Computed values

* Sr2SnPbBr8 [C2/m]: r²SCAN (remark: doubtful: it includes the strain energy of another functional's geometry) E_mix (ref. SrSnBr4 and SrPbBr4, both P2/m) 0.078 meV per atom